formula; case; functional; remark; result
adlayer of TaCp on N-terminated ε-TaN(10-11); supercell area of 1.12 nm²; RPBE//rev-vdW-DF2; not checked against measurements; "mean energy of formation per adsorbate from Ta(s), CH4(g) and H2(g) at 0.9 per nm² 5.40 eV; mean energy of formation per adsorbate from Ta(s), CH4(g) and H2(g) at 1.8 per nm² 5.45 eV; mean energy of formation per adsorbate from Ta(s), CH4(g) and H2(g) at 2.7 per nm² 5.66 eV; mean energy of formation per adsorbate from Ta(s), CH4(g) and H2(g) at 3.6 per nm² 5.84 eV; mean energy of formation per adsorbate from Ta(s), CH4(g) and H2(g) at 4.5 per nm² 6.46 eV"
N(CH3)2 adlayer on Si-terminated CoSi2(111); supercell area of 1.12 nm²; r2SCAN+rVV10//rev-vdW-DF2; "not checked against measurements; the surface itself rearranges; at best metastable in rev-vdW-DF2; a forced packing, past saturation"; ΔEf per adsorbate at θ = 7.2 nm⁻² (ref. CH4(g), NH3(g), H2(g)) 2.63 eV
an adlayer of N(CH3)2 on Mo(110); 1.12 nm² cell; optB88-vdW//rev-vdW-DF2; "the surface itself rearranges; a forced packing, past saturation"; ΔEf per adsorbate at θ = 7.1 nm⁻² (ref. CH4(g), NH3(g), H2(g)) 1.97 eV
adlayer of atomic Si on Mo/Si-terminated tetragonal MoSi2(110); supercell area of 1.25 nm²; optB88-vdW//rev-vdW-DF2; "not checked against measurements; at best metastable in rev-vdW-DF2"; "average formation energy per adsorbate with respect to SiH4 and H2 gases, 15.2 adsorbates/nm² -0.19 eV; average formation energy per adsorbate with respect to SiH4 and H2 gases, 16.0 adsorbates/nm² -0.13 eV; average formation energy per adsorbate with respect to SiH4 and H2 gases, 16.8 adsorbates/nm² -0.04 eV"
an adlayer of NH2 on Si-terminated C49-TiSi2(021) (axes a < c < b); 1.36 nm² cell; optB88-vdW//rev-vdW-DF2; not checked against measurements; "average formation energy per adsorbate with respect to NH3 and H2 gases, 0.7 adsorbates/nm² -1.40 eV; average formation energy per adsorbate with respect to NH3 and H2 gases, 3.7 adsorbates/nm² -1.06 eV; average formation energy per adsorbate with respect to NH3 and H2 gases, 5.2 adsorbates/nm² -0.91 eV; average formation energy per adsorbate with respect to NH3 and H2 gases, 7.4 adsorbates/nm² -0.76 eV"
N(CH3)2 adlayer on Al-terminated Al3Ti(110); supercell area of 1.4 nm²; rev-vdW-DF2; not checked against measurements; "ΔEf per adsorbate at θ = 0.7 nm⁻² (ref. CH4(g), NH3(g), H2(g)) 0.75 eV; ΔEf per adsorbate at θ = 1.4 nm⁻² (ref. CH4(g), NH3(g), H2(g)) 0.75 eV; ΔEf per adsorbate at θ = 2.1 nm⁻² (ref. CH4(g), NH3(g), H2(g)) 0.78 eV; ΔEf per adsorbate at θ = 2.9 nm⁻² (ref. CH4(g), NH3(g), H2(g)) 0.83 eV; ΔEf per adsorbate at θ = 3.6 nm⁻² (ref. CH4(g), NH3(g), H2(g)) 0.90 eV; ΔEf per adsorbate at θ = 4.3 nm⁻² (ref. CH4(g), NH3(g), H2(g)) 0.96 eV"
ruthenium (10-15) surface with adsorbed CN; supercell area of 1.35 nm²; r2SCAN+rVV10//rev-vdW-DF2; "the surface itself rearranges; a forced packing, past saturation"; ΔEf per adsorbate at θ = 17.7 nm⁻² (ref. CH4(g), NH3(g), H2(g)) 3.28 eV
Cu(111) bearing a Cp adlayer; supercell area of 0.9 nm²; RPBE//rev-vdW-DF2; not checked against measurements; "average formation energy per adsorbate with respect to CH4 and H2 gases, 1.1 adsorbates/nm² 6.96 eV; average formation energy per adsorbate with respect to CH4 and H2 gases, 2.2 adsorbates/nm² 7.13 eV; average formation energy per adsorbate with respect to CH4 and H2 gases, 3.3 adsorbates/nm² 7.30 eV; average formation energy per adsorbate with respect to CH4 and H2 gases, 4.4 adsorbates/nm² 7.80 eV"
N(CH3)2 adlayer on Si-terminated NbSi2(10-12); supercell area of 1.53 nm²; rev-vdW-DF2; "not checked against measurements; the surface itself rearranges; a forced packing, past saturation"; "ΔEf per adsorbate at θ = 6.5 nm⁻² (ref. CH4(g), NH3(g), H2(g)) 1.77 eV; ΔEf per adsorbate at θ = 7.2 nm⁻² (ref. CH4(g), NH3(g), H2(g)) 2.19 eV"
Al/Co-terminated CoAl(110) bearing a Me-amd adlayer; 1.6 nm² cell, Me-amd: N,N'-dimethylacetamidinate; optB88-vdW//rev-vdW-DF2; "not checked against measurements; the program warned about an electronic state"; ΔEf per adsorbate at θ = 1.3 nm⁻² (ref. CH4(g), NH3(g), H2(g)) 2.72 eV
atomic F adlayer on Mo/N-terminated β-Mo2N(001); supercell area of 1.08 nm²; RPBE//rev-vdW-DF2; "not checked against measurements; the surface itself rearranges"; average formation energy per adsorbed species at 16.7 per square nanometre, relative to F2 in the gas phase -2.85 eV
an adlayer of atomic O on Al/Sc-terminated Al3Sc(111); 1.16 nm² cell; RPBE//rev-vdW-DF2; "not checked against measurements; lies above a mixture of thinner and denser layers in rev-vdW-DF2"; "average formation energy per adsorbed species at 3.4 per square nanometre, relative to O2 in the gas phase -4.15 eV; average formation energy per adsorbed species at 6.9 per square nanometre, relative to O2 in the gas phase -4.14 eV; average formation energy per adsorbed species at 10.3 per square nanometre, relative to O2 in the gas phase -4.19 eV"